Calculated properties

BaAl(BO₃)F₂ [P6₃/m, no. 176] / r2SCAN+rVV10 / shear modulus: 47 GPa / Young's modulus: 119 GPa